We ran r²SCAN on CdMgSi2As4 (I-4, no. 82) and found that its frequency ω of the strongest infrared-active mode is 390 cm⁻¹, its I_IR of the strongest band is 925 km/mol, its total IR intensity is 2181 km/mol and its highest polar longitudinal optical phonon frequency is 407 cm⁻¹.

When TiZr2O6 (P4_2/mnm, no. 136) is calculated with r²SCAN, the frequency ω of the strongest infrared-active mode is 169 cm⁻¹, the I_IR of the strongest band is 5947 km/mol, the total IR intensity is 16599 km/mol and the highest polar longitudinal optical phonon frequency is 761 cm⁻¹.

We ran r²SCAN on Li3BO3 (P21/c) and found that its frequency ω of the strongest infrared-active mode is 1273 cm⁻¹, its I_IR of the strongest band is 920 km/mol, its total IR intensity is 4060 km/mol and its highest polar longitudinal optical phonon frequency is 1406 cm⁻¹.

We ran r2SCAN+rVV10 and r2SCAN on CAs2O5 (P1, no. 1) and found that its frequency ω of the strongest infrared-active mode is 1647 cm⁻¹, its I_IR of the strongest band is 1606 km/mol, its total IR intensity is 6940 km/mol and its highest polar longitudinal optical phonon frequency is 1716 cm⁻¹.

When RhGdSr3O6 (R-3c, no. 167) is calculated with r2SCAN and HSE06, the frequency ω of the strongest infrared-active mode is 473 cm⁻¹, the I_IR of the strongest band is 1591 km/mol, the total IR intensity is 6595 km/mol and the highest polar longitudinal optical phonon frequency is 595 cm⁻¹.

We ran r2SCAN+rVV10 and r2SCAN on beta-PbO (Pbcm) and found that its frequency ω of the strongest infrared-active mode is 74 cm⁻¹, its I_IR of the strongest band is 805 km/mol, its total IR intensity is 1800 km/mol and its highest polar longitudinal optical phonon frequency is 534 cm⁻¹.

We ran r²SCAN on YBO2Se (Cmc21) and found that its frequency ω of the strongest infrared-active mode is 1465 cm⁻¹, its I_IR of the strongest band is 2280 km/mol, its total IR intensity is 4646 km/mol and its highest polar longitudinal optical phonon frequency is 1587 cm⁻¹.

We ran r2SCAN+rVV10 and r2SCAN on trigonal Te (P3121) and found that its frequency ω of the strongest infrared-active mode is 89 cm⁻¹, its I_IR of the strongest band is 114 km/mol, its total IR intensity is 171 km/mol and its highest polar longitudinal optical phonon frequency is 138 cm⁻¹.

We ran r2SCAN and HSE06 on cupromolybdite (Mo2Cu3O9) and found that its frequency ω of the strongest infrared-active mode is 693 cm⁻¹, its I_IR of the strongest band is 1738 km/mol, its total IR intensity is 9639 km/mol and its highest polar longitudinal optical phonon frequency is 1013 cm⁻¹.

When calcium nitride fluoride (Fd-3m, no. 227) is calculated with r²SCAN, the frequency ω of the strongest infrared-active mode is 360 cm⁻¹, the I_IR of the strongest band is 1886 km/mol, the total IR intensity is 2865 km/mol and the highest polar longitudinal optical phonon frequency is 568 cm⁻¹.

When PbSnTe2 (R3m) is calculated with r2SCAN+rVV10 and r2SCAN, the frequency ω of the strongest infrared-active mode is 91 cm⁻¹, the I_IR of the strongest band is 738 km/mol, the total IR intensity is 1256 km/mol and the highest polar longitudinal optical phonon frequency is 143 cm⁻¹.

When Cd4ZnTe5 (R3m) is calculated with r2SCAN+rVV10 and r2SCAN, the frequency ω of the strongest infrared-active mode is 144 cm⁻¹, the I_IR of the strongest band is 579 km/mol, the total IR intensity is 1265 km/mol and the highest polar longitudinal optical phonon frequency is 189 cm⁻¹.

We ran PBEsol+U on IrLaSbO6 (P312, no. 149) and found that its frequency ω of the strongest infrared-active mode is 482 cm⁻¹, its I_IR of the strongest band is 2710 km/mol, its total IR intensity is 6723 km/mol and its highest polar longitudinal optical phonon frequency is 664 cm⁻¹.

When FeMgLa2O6 (C2/m, no. 12) is calculated with r2SCAN+U and HSE06, the frequency ω of the strongest infrared-active mode is 356 cm⁻¹, the I_IR of the strongest band is 1404 km/mol, the total IR intensity is 9325 km/mol and the highest polar longitudinal optical phonon frequency is 719 cm⁻¹.

When CrMnLaSr3O8 (Amm2, no. 38) is calculated with r2SCAN+U and HSE06, the frequency ω of the strongest infrared-active mode is 368 cm⁻¹, the I_IR of the strongest band is 2909 km/mol, the total IR intensity is 14144 km/mol and the highest polar longitudinal optical phonon frequency is 790 cm⁻¹.

We ran r²SCAN on Zn2(BO3)(OH) (P21) and found that its frequency ω of the strongest infrared-active mode is 1254 cm⁻¹, its I_IR of the strongest band is 1305 km/mol, its total IR intensity is 4997 km/mol and its highest polar longitudinal optical phonon frequency is 3554 cm⁻¹.

We ran r2SCAN and PBEsol+U on tetragonal lanthanum iron arsenide oxide and found that its frequency ω of the strongest infrared-active mode is 310 cm⁻¹, its I_IR of the strongest band is 1408 km/mol, its total IR intensity is 2733 km/mol and its highest polar longitudinal optical phonon frequency is 527 cm⁻¹.

We ran r²SCAN on Y2ZrS5 (Pnma) and found that its frequency ω of the strongest infrared-active mode is 217 cm⁻¹, its I_IR of the strongest band is 940 km/mol, its total IR intensity is 4650 km/mol and its highest polar longitudinal optical phonon frequency is 368 cm⁻¹.

When MgBa2P2 (Cmc2_1, no. 36) is calculated with r2SCAN+rVV10 and r2SCAN, the frequency ω of the strongest infrared-active mode is 288 cm⁻¹, the I_IR of the strongest band is 496 km/mol, the total IR intensity is 2675 km/mol and the highest polar longitudinal optical phonon frequency is 335 cm⁻¹.

When Ga3O7As (R3m, no. 160) is calculated with r²SCAN, the frequency ω of the strongest infrared-active mode is 558 cm⁻¹, the I_IR of the strongest band is 1613 km/mol, the total IR intensity is 7121 km/mol and the highest polar longitudinal optical phonon frequency is 1007 cm⁻¹.

When elpasolite cesium silver indium chloride is calculated with r2SCAN+rVV10 and r2SCAN, the frequency ω of the strongest infrared-active mode is 263 cm⁻¹, the I_IR of the strongest band is 738 km/mol, the total IR intensity is 1356 km/mol and the highest polar longitudinal optical phonon frequency is 290 cm⁻¹.

We ran r2SCAN+rVV10 and r2SCAN on MgZnTe2 (Pmc21) and found that its frequency ω of the strongest infrared-active mode is 250 cm⁻¹, its I_IR of the strongest band is 153 km/mol, its total IR intensity is 810 km/mol and its highest polar longitudinal optical phonon frequency is 289 cm⁻¹.

When CaHfS3O12 (R3c, no. 161) is calculated with r²SCAN, the frequency ω of the strongest infrared-active mode is 951 cm⁻¹, the I_IR of the strongest band is 3248 km/mol, the total IR intensity is 15719 km/mol and the highest polar longitudinal optical phonon frequency is 1327 cm⁻¹.

When SnAg2SrSeS3 (P1, no. 1) is calculated with r2SCAN+rVV10 and r2SCAN, the frequency ω of the strongest infrared-active mode is 352 cm⁻¹, the I_IR of the strongest band is 295 km/mol, the total IR intensity is 1896 km/mol and the highest polar longitudinal optical phonon frequency is 370 cm⁻¹.

We ran r2SCAN+rVV10 and r2SCAN on Hg2Cd3SeS4 (I-4m2) and found that its frequency ω of the strongest infrared-active mode is 218 cm⁻¹, its I_IR of the strongest band is 805 km/mol, its total IR intensity is 3139 km/mol and its highest polar longitudinal optical phonon frequency is 288 cm⁻¹.

When Ba2Sr2BiSbO (I4mm) is calculated with r2SCAN+rVV10 and r2SCAN, the frequency ω of the strongest infrared-active mode is 256 cm⁻¹, the I_IR of the strongest band is 1408 km/mol, the total IR intensity is 2885 km/mol and the highest polar longitudinal optical phonon frequency is 293 cm⁻¹.

We ran r2SCAN+rVV10 and r2SCAN on BiCa2Ba2AsO (I4mm, no. 107) and found that its frequency ω of the strongest infrared-active mode is 277 cm⁻¹, its I_IR of the strongest band is 1564 km/mol, its total IR intensity is 3472 km/mol and its highest polar longitudinal optical phonon frequency is 344 cm⁻¹.

When lithium orthothioborate (Pnma, no. 62) is calculated with r²SCAN, the frequency ω of the strongest infrared-active mode is 822 cm⁻¹, the I_IR of the strongest band is 612 km/mol, the total IR intensity is 3170 km/mol and the highest polar longitudinal optical phonon frequency is 864 cm⁻¹.

When In5CuSe8 (P-42m, no. 111) is calculated with r2SCAN+rVV10 and r2SCAN, the frequency ω of the strongest infrared-active mode is 161 cm⁻¹, the I_IR of the strongest band is 417 km/mol, the total IR intensity is 2360 km/mol and the highest polar longitudinal optical phonon frequency is 236 cm⁻¹.

When TlCuSO5H (P2_1/m, no. 11) is calculated with r2SCAN+rVV10 and HSE06, the frequency ω of the strongest infrared-active mode is 1150 cm⁻¹, the I_IR of the strongest band is 898 km/mol, the total IR intensity is 5207 km/mol and the highest polar longitudinal optical phonon frequency is 3665 cm⁻¹.

We ran r²SCAN on K2Zn(NH2)4 (P-1) and found that its frequency ω of the strongest infrared-active mode is 232 cm⁻¹, its I_IR of the strongest band is 212 km/mol, its total IR intensity is 2572 km/mol and its highest polar longitudinal optical phonon frequency is 3476 cm⁻¹.

When Ruddlesden–Popper Hf2Ba3S7 (I4/mmm, no. 139) is calculated with r2SCAN+rVV10 and r2SCAN, the frequency ω of the strongest infrared-active mode is 356 cm⁻¹, the I_IR of the strongest band is 3120 km/mol, the total IR intensity is 9860 km/mol and the highest polar longitudinal optical phonon frequency is 421 cm⁻¹.